DFT results

r²SCAN with a full core hole predicts that an O atom (neighbours Ga at 2.01 Å (which has 5 O), In at 2.18 Å (6 O), In at 2.18 Å (5 O), In at 2.19 Å (6 O); 3.07 Å from the defect) at an O vacancy (charge +2; the missing O was bonded to 3 In and 1 Ga; nearest metals Ga at 1.9 Å, In at 2.3 Å, In at 2.5 Å, In at 2.5 Å and In at 3.4 Å) in amorphous InGaO_x (In/Ga = 3/1) (1 eV broadening, energy scale calibrated to ZnO's measured peak) (remark: such values missed their lab check; a learned potential made the glass; includes a lasting rearrangement of the glass) has an onset of the O K-edge absorption (where the cross-section reaches 0.25 Mb) of 531.95 eV, a centroid of the O K-edge absorption (over 528 to 548 eV) of 538.48 eV, a peak energy of the O K-edge absorption (1st of 3 peaks) of 533.9 eV, a peak energy of the O K-edge absorption (2nd of 3 peaks) of 536.1 eV and a peak energy of the O K-edge absorption (3rd of 3 peaks) of 538.9 eV.
r²SCAN with a full core hole gives an O atom (neighbours Ga at 1.92 Å (which has 4 O), In at 2.12 Å (5 O), In at 2.15 Å (5 O); 2.53 Å from the defect) at an O vacancy (charge 0; the missing O was bonded to 3 Ga; nearest metals Ga at 1.5 Å, Ga at 1.7 Å, Ga at 2.5 Å, In at 3.0 Å and Ga at 3.3 Å) in amorphous InGaO_x (In/Ga = 1/1) (1 eV broadening, energy scale calibrated to ZnO's measured peak) (remark: such values missed their lab check; a learned potential made the glass) an onset of the O K-edge absorption (where the cross-section reaches 0.25 Mb) of 530.97 eV, a centroid of the O K-edge absorption (over 528 to 548 eV) of 538.41 eV, a peak energy of the O K-edge absorption (1st of 4 peaks) of 533.2 eV, a peak energy of the O K-edge absorption (2nd of 4 peaks) of 535.9 eV, a peak energy of the O K-edge absorption (3rd of 4 peaks) of 538.2 eV and a peak energy of the O K-edge absorption (4th of 4 peaks) of 542.9 eV.
r²SCAN with half a core hole predicts that an O atom (of a hydroxyl; neighbours In at 2.12 Å (which has 5 O), In at 2.40 Å (5 O); H at 0.979 Å; 0.98 Å from the defect) at interstitial H (charge +1; as a hydroxyl; nearest metals In at 2.6 Å, In at 2.6 Å, In at 3.0 Å, Ga at 3.0 Å and Zn at 3.3 Å) in a-InGaZnO4 (low density, 4.75 g/cc) (1 eV broadening, energy scale calibrated to ZnO's measured peak) (remark: such values missed their lab check; a learned potential made the glass) has an onset of the O K-edge absorption (where the cross-section reaches 0.25 Mb) of 532.83 eV, a centroid of the O K-edge absorption (over 528 to 548 eV) of 539.53 eV, a peak energy of the O K-edge absorption (1st of 2 peaks) of 534.8 eV and a peak energy of the O K-edge absorption (2nd of 2 peaks) of 539.1 eV.
LAK with a full core hole on r²SCAN geometries predicts that an O atom (neighbours Ga at 1.85 Å (which has 4 O), Ga at 1.86 Å (4 O), In at 2.15 Å (5 O)) in a-InGaZnO (In:Ga:Zn = 1:3:2) (defect-free, quenched sample 3, 1 eV broadening, energy scale calibrated to ZnO's measured peak) (remark: such values missed their lab check; a learned potential made the glass) has an onset of the O K-edge absorption (where the cross-section reaches 0.25 Mb) of 532.74 eV, a centroid of the O K-edge absorption (over 528 to 548 eV) of 538.75 eV, a peak energy of the O K-edge absorption (1st of 2 peaks) of 535.2 eV and a peak energy of the O K-edge absorption (2nd of 2 peaks) of 537.8 eV.
LAK with a full core hole on r²SCAN geometries predicts that an O atom (neighbours Zn at 1.90 Å (which has 4 O), Zn at 2.04 Å (4 O), In at 2.14 Å (5 O), In at 2.19 Å (6 O)) in amorphous InZnO_x (In/Zn = 1/3) (defect-free, quenched sample 2, 1 eV broadening, energy scale calibrated to ZnO's measured peak) (remark: such values missed their lab check; a learned potential made the glass) has an onset of the O K-edge absorption (where the cross-section reaches 0.25 Mb) of 531.82 eV, a centroid of the O K-edge absorption (over 528 to 548 eV) of 538.55 eV, a peak energy of the O K-edge absorption (1st of 4 peaks) of 534.1 eV, a peak energy of the O K-edge absorption (2nd of 4 peaks) of 538.4 eV, a peak energy of the O K-edge absorption (3rd of 4 peaks) of 542.8 eV and a peak energy of the O K-edge absorption (4th of 4 peaks) of 546.6 eV.
r²SCAN with a full core hole predicts that an O atom (neighbours Zn at 1.94 Å (which has 4 O), In at 2.13 Å (5 O), In at 2.27 Å (4 O), In at 2.38 Å (5 O); 3.78 Å from the defect) at an O vacancy (charge 0; the missing O was bonded to 2 In and 1 Ga; nearest metals In at 2.0 Å, In at 2.4 Å, Ga at 2.6 Å, Zn at 3.1 Å and In at 3.8 Å) in a-InGaZnO (In:Ga:Zn = 1:1:2) (1 eV broadening, energy scale calibrated to ZnO's measured peak) (remark: such values missed their lab check; a learned potential made the glass) has an onset of the O K-edge absorption (where the cross-section reaches 0.25 Mb) of 531.21 eV, a centroid of the O K-edge absorption (over 528 to 548 eV) of 538.15 eV, a peak energy of the O K-edge absorption (1st of 4 peaks) of 532.6 eV, a peak energy of the O K-edge absorption (2nd of 4 peaks) of 534.6 eV, a peak energy of the O K-edge absorption (3rd of 4 peaks) of 537.5 eV and a peak energy of the O K-edge absorption (4th of 4 peaks) of 546.7 eV.
r²SCAN with a full core hole predicts that an O atom (neighbours Ga at 1.89 Å (which has 4 O), Zn at 2.17 Å (4 O), In at 2.18 Å (5 O), In at 2.32 Å (5 O); 2.42 Å from the defect) at an O vacancy (charge +2; the missing O was bonded to 2 In, 1 Ga and 1 Zn; nearest metals Zn at 1.9 Å, In at 2.3 Å, In at 2.5 Å, Ga at 2.5 Å and Ga at 3.6 Å) in a-InGaZnO (In:Ga:Zn = 10:1:1) (1 eV broadening, energy scale calibrated to ZnO's measured peak) (remark: such values missed their lab check; a learned potential made the glass) has an onset of the O K-edge absorption (where the cross-section reaches 0.25 Mb) of 531.59 eV, a centroid of the O K-edge absorption (over 528 to 548 eV) of 538.26 eV, a peak energy of the O K-edge absorption (1st of 3 peaks) of 534.0 eV, a peak energy of the O K-edge absorption (2nd of 3 peaks) of 537.3 eV and a peak energy of the O K-edge absorption (3rd of 3 peaks) of 540.2 eV.
r²SCAN with a full core hole predicts that an O atom (of a hydroxyl; neighbours Zn at 2.03 Å (which has 4 O), Zn at 2.11 Å (5 O), In at 2.28 Å (5 O); H at 1.002 Å; 1.0 Å from the defect) at interstitial H (charge +1; as a hydroxyl; nearest metals Zn at 2.4 Å, Zn at 2.5 Å, Zn at 2.7 Å, Ga at 2.9 Å and In at 2.9 Å) in a-InGaZnO (In:Ga:Zn = 1:3:6) (1 eV broadening, energy scale calibrated to ZnO's measured peak) (remark: such values missed their lab check; a learned potential made the glass) has an onset of the O K-edge absorption (where the cross-section reaches 0.25 Mb) of 533.60 eV, a centroid of the O K-edge absorption (over 528 to 548 eV) of 539.15 eV, a peak energy of the O K-edge absorption (1st of 3 peaks) of 536.6 eV, a peak energy of the O K-edge absorption (2nd of 3 peaks) of 538.7 eV and a peak energy of the O K-edge absorption (3rd of 3 peaks) of 543.2 eV.
r²SCAN with a full core hole predicts that an O atom (neighbours Zn at 1.89 Å (which has 4 O), Zn at 1.94 Å (4 O), In at 2.08 Å (5 O)) in amorphous In-Ga-Zn oxide (In:Ga:Zn = 2:1:2) (defect-free, quenched sample 1, 1 eV broadening, energy scale calibrated to ZnO's measured peak) (remark: such values missed their lab check; a learned potential made the glass) has an onset of the O K-edge absorption (where the cross-section reaches 0.25 Mb) of 531.42 eV, a centroid of the O K-edge absorption (over 528 to 548 eV) of 538.27 eV, a peak energy of the O K-edge absorption (1st of 3 peaks) of 534.8 eV, a peak energy of the O K-edge absorption (2nd of 3 peaks) of 536.9 eV and a peak energy of the O K-edge absorption (3rd of 3 peaks) of 540.5 eV.
r²SCAN with a full core hole predicts that an O atom (neighbours Zn at 1.95 Å (which has 5 O), Zn at 2.02 Å (4 O), In at 2.16 Å (4 O), In at 2.17 Å (5 O)) in amorphous In-Zn oxide (In:Zn = 1:1) (defect-free, quenched sample 2, 1 eV broadening, energy scale calibrated to ZnO's measured peak) (remark: such values missed their lab check; a learned potential made the glass) has an onset of the O K-edge absorption (where the cross-section reaches 0.25 Mb) of 531.91 eV, a centroid of the O K-edge absorption (over 528 to 548 eV) of 538.39 eV, a peak energy of the O K-edge absorption (1st of 3 peaks) of 533.4 eV, a peak energy of the O K-edge absorption (2nd of 3 peaks) of 536.4 eV and a peak energy of the O K-edge absorption (3rd of 3 peaks) of 545.5 eV.
LAK with a full core hole on r²SCAN geometries gives an O atom (neighbours Zn at 1.98 Å (which has 4 O), Zn at 2.00 Å (4 O), In at 2.13 Å (6 O), Zn at 2.16 Å (5 O)) in amorphous In-Ga-Zn oxide (In:Ga:Zn = 4:2:3) (defect-free, quenched sample 4, 1 eV broadening, energy scale calibrated to ZnO's measured peak) (remark: such values missed their lab check; a learned potential made the glass) an onset of the O K-edge absorption (where the cross-section reaches 0.25 Mb) of 531.15 eV, a centroid of the O K-edge absorption (over 528 to 548 eV) of 538.52 eV, a peak energy of the O K-edge absorption (1st of 3 peaks) of 534.2 eV, a peak energy of the O K-edge absorption (2nd of 3 peaks) of 538.8 eV and a peak energy of the O K-edge absorption (3rd of 3 peaks) of 542.0 eV.
LAK with a full core hole on r²SCAN geometries gives an O atom (of a hydroxyl; neighbours In at 2.11 Å (which has 5 O), In at 2.15 Å (5 O); H at 0.990 Å; 0.99 Å from the defect) at interstitial H (charge +1; as a hydroxyl; nearest metals In at 2.6 Å, In at 2.6 Å, In at 2.7 Å, In at 3.2 Å and In at 3.5 Å) in a-InGaZnO (In:Ga:Zn = 4:1:1) (1 eV broadening, energy scale calibrated to ZnO's measured peak) (remark: such values missed their lab check; a learned potential made the glass; the structure isn't a minimum in HSE06) an onset of the O K-edge absorption (where the cross-section reaches 0.25 Mb) of 532.81 eV, a centroid of the O K-edge absorption (over 528 to 548 eV) of 539.39 eV, a peak energy of the O K-edge absorption (1st of 2 peaks) of 538.9 eV and a peak energy of the O K-edge absorption (2nd of 2 peaks) of 545.4 eV.
LAK with a full core hole on r²SCAN geometries predicts that an O atom (neighbours Ga at 1.88 Å (which has 4 O), Zn at 2.03 Å (4 O), Zn at 2.05 Å (4 O); 3.58 Å from the defect) at an O vacancy (charge +2; the missing O was bonded to 1 In and 2 Ga; nearest metals In at 1.8 Å, Ga at 2.1 Å, Ga at 2.9 Å, Zn at 3.2 Å and Ga at 3.3 Å) in amorphous In-Ga-Zn oxide (In:Ga:Zn = 1:2:1) (1 eV broadening, energy scale calibrated to ZnO's measured peak) (remark: such values missed their lab check; a learned potential made the glass) has an onset of the O K-edge absorption (where the cross-section reaches 0.25 Mb) of 532.27 eV, a centroid of the O K-edge absorption (over 528 to 548 eV) of 538.18 eV, a peak energy of the O K-edge absorption (1st of 3 peaks) of 533.9 eV, a peak energy of the O K-edge absorption (2nd of 3 peaks) of 537.6 eV and a peak energy of the O K-edge absorption (3rd of 3 peaks) of 544.0 eV.
r²SCAN with a full core hole gives an O atom (neighbours Ga at 1.87 Å (which has 5 O), In at 2.09 Å (4 O), In at 2.19 Å (5 O); 1.52 Å from the defect) at an O vacancy (charge +2; the missing O was bonded to 2 In, 1 Ga and 1 Zn; nearest metals In at 2.1 Å, Zn at 2.4 Å, Ga at 2.4 Å, In at 2.7 Å and In at 3.5 Å) in amorphous In-Ga-Zn oxide (In:Ga:Zn = 2:1:1) (1 eV broadening, energy scale calibrated to ZnO's measured peak) (remark: such values missed their lab check; a learned potential made the glass; the structure isn't a minimum in HSE06) an onset of the O K-edge absorption (where the cross-section reaches 0.25 Mb) of 531.75 eV, a centroid of the O K-edge absorption (over 528 to 548 eV) of 538.63 eV, a peak energy of the O K-edge absorption (1st of 4 peaks) of 533.8 eV, a peak energy of the O K-edge absorption (2nd of 4 peaks) of 537.1 eV, a peak energy of the O K-edge absorption (3rd of 4 peaks) of 539.2 eV and a peak energy of the O K-edge absorption (4th of 4 peaks) of 544.3 eV.
r²SCAN with half a core hole gives an O atom (neighbours Zn at 1.95 Å (which has 4 O), In at 2.11 Å (5 O), In at 2.18 Å (5 O), Zn at 2.21 Å (5 O); 2.82 Å from the defect) at an O vacancy (charge +2; the missing O was bonded to 1 In and 3 Zn; nearest metals Zn at 2.4 Å, Zn at 2.4 Å, Zn at 2.4 Å, In at 2.6 Å and Zn at 3.1 Å) in a-InGaZnO (In:Ga:Zn = 1:1:4) (1 eV broadening, energy scale calibrated to ZnO's measured peak) (remark: such values missed their lab check; a learned potential made the glass; includes a lasting rearrangement of the glass) an onset of the O K-edge absorption (where the cross-section reaches 0.25 Mb) of 531.11 eV, a centroid of the O K-edge absorption (over 528 to 548 eV) of 538.37 eV, a peak energy of the O K-edge absorption (1st of 4 peaks) of 533.9 eV, a peak energy of the O K-edge absorption (2nd of 4 peaks) of 537.5 eV, a peak energy of the O K-edge absorption (3rd of 4 peaks) of 543.8 eV and a peak energy of the O K-edge absorption (4th of 4 peaks) of 547.3 eV.
r²SCAN with a full core hole predicts that an O atom (neighbours Zn at 1.89 Å (which has 4 O), Zn at 1.99 Å (5 O), In at 2.15 Å (5 O), In at 2.39 Å (4 O); 3.57 Å from the defect) at an O vacancy (charge 0; the missing O was bonded to 2 In and 1 Ga; nearest metals In at 1.7 Å, In at 1.9 Å, Ga at 2.3 Å, In at 3.3 Å and In at 3.7 Å) in amorphous In-Ga-Zn oxide (In:Ga:Zn = 3:1:2) (1 eV broadening, energy scale calibrated to ZnO's measured peak) (remark: such values missed their lab check; a learned potential made the glass; it may ionize in a larger cell) has an onset of the O K-edge absorption (where the cross-section reaches 0.25 Mb) of 531.41 eV, a centroid of the O K-edge absorption (over 528 to 548 eV) of 538.54 eV, a peak energy of the O K-edge absorption (1st of 3 peaks) of 533.7 eV, a peak energy of the O K-edge absorption (2nd of 3 peaks) of 538.2 eV and a peak energy of the O K-edge absorption (3rd of 3 peaks) of 540.6 eV.
LAK with a full core hole on r²SCAN geometries predicts that an O atom (of a hydroxyl; neighbours Ga at 1.92 Å (which has 4 O), Ga at 1.93 Å (5 O); H at 0.968 Å; 0.97 Å from the defect) at interstitial H (charge +1; as a hydroxyl; nearest metals Ga at 2.5 Å, Ga at 2.6 Å, Ga at 2.9 Å, Ga at 3.0 Å and Ga at 3.3 Å) in non-crystalline Ga2O3 (1 eV broadening, energy scale calibrated to ZnO's measured peak) (remark: such values missed their lab check; a learned potential made the glass) has an onset of the O K-edge absorption (where the cross-section reaches 0.25 Mb) of 534.34 eV, a centroid of the O K-edge absorption (over 528 to 548 eV) of 539.46 eV, a peak energy of the O K-edge absorption (1st of 2 peaks) of 536.3 eV and a peak energy of the O K-edge absorption (2nd of 2 peaks) of 543.0 eV.
r²SCAN with a full core hole gives an O atom (of a hydroxyl; neighbours In at 2.18 Å (which has 5 O), In at 2.20 Å (6 O), In at 2.25 Å (5 O); H at 0.972 Å; 0.97 Å from the defect) at interstitial H (charge +1; as a hydroxyl; nearest metals In at 2.6 Å, In at 2.6 Å, In at 2.7 Å, In at 3.1 Å and In at 3.3 Å) in amorphous In2O3 (1 eV broadening, energy scale calibrated to ZnO's measured peak) (remark: such values missed their lab check; a learned potential made the glass) an onset of the O K-edge absorption (where the cross-section reaches 0.25 Mb) of 533.76 eV, a centroid of the O K-edge absorption (over 528 to 548 eV) of 539.21 eV, a peak energy of the O K-edge absorption (1st of 3 peaks) of 535.4 eV, a peak energy of the O K-edge absorption (2nd of 3 peaks) of 539.2 eV and a peak energy of the O K-edge absorption (3rd of 3 peaks) of 546.7 eV.
LAK with a full core hole on r²SCAN geometries gives the mean spectrum of 8 random O atoms in a-InGaZnO (In:Ga:Zn = 2:2:1) (defect-free, quenched sample 4, 1 eV broadening, energy scale calibrated to ZnO's measured peak) (remark: such values missed their lab check; a learned potential made the glass) an onset of the O K-edge absorption (where the cross-section reaches 0.25 Mb) of 531.69 eV, a centroid of the O K-edge absorption (over 528 to 548 eV) of 538.54 eV and a peak energy of the O K-edge absorption (the only peak) of 534.4 eV.
LAK with a full core hole on r²SCAN geometries gives the mean spectrum of 8 random O atoms in a-InGaZnO (In:Ga:Zn = 5:1:6) (defect-free, quenched sample 1, 1 eV broadening, energy scale calibrated to ZnO's measured peak) (remark: such values missed their lab check; a learned potential made the glass) an onset of the O K-edge absorption (where the cross-section reaches 0.25 Mb) of 531.81 eV, a centroid of the O K-edge absorption (over 528 to 548 eV) of 538.39 eV, a peak energy of the O K-edge absorption (1st of 2 peaks) of 534.3 eV and a peak energy of the O K-edge absorption (2nd of 2 peaks) of 538.1 eV.